Simulation summary

LDA run on wurtzite ZnO doped with Al (4.17% of cation sites), charge-compensated by cation vacancies (2.08% of cation sites), zero external stress, random alloy modelled by one Zn45Al2O48 SQS finished: a-axis length = 3.181 angstrom, lattice constant c = 5.137 angstrom
HSE06 ΔSCF on r²SCAN+rVV10 geometries run on Ge(100)-(2×1):H,OH with one of each on every dimer and all OH along the same edge of the row, C atom (in C5H2F6O2; bonded to 3 F and C; one of 2 alike) of reacted hexafluoroacetylacetone (enol) (turned into C5H3F6O3 (with OH from the slab, on Ge)), adsorbed at a surface density of 0.78 × 10¹⁴ per cm² (remark: its lab check passed, but had no case like this; other products may be lower) finished: C 1s core ionization energy (relative to the vacuum level of the surface with no adsorbate, calibrated using one experimental peak) = 296.95 eV
r²SCAN on r²SCAN+rVV10 geometries run on non-crystalline SiO2 carrying 4.1 fluorine atoms per nm² of surface, surface Si atom (bonded to 3 O, and to N of the adsorbate; 1.4 Å below the adsorbate-free surface's top heavy atom) beside reacted Mo(NMe2)4 (inserted into a surface Si-O bond), adsorbed at a surface density of 0.69 × 10¹⁴ per cm² (remark: one small patch, and a learned potential made the glass; the surface is metastable, as it has a lower form; other products may be lower) finished: Bader charge on Si in the ground state = 3.18 e, final-state Bader charge of Si, including the core-hole charge = 3.30 e
PBEsol + Landauer transport run on magnesium on the Al sublattice at the Σ5 (310)[001] symmetric tilt grain boundary in L1₂-ordered Al3Sc, number of solute atoms per unit GB area = 0.95 nm⁻² (remark: the same calculation in r2SCAN missed its lab check on pure metals' clean boundaries; may not be converged) finished: RA_doped − RA_clean = 0 fΩ m², RA = 1.76 fΩ m², average reflection probability R = 50.5 %, Landauer conductance per unit area = 0.2877 ×10¹⁵ S/m²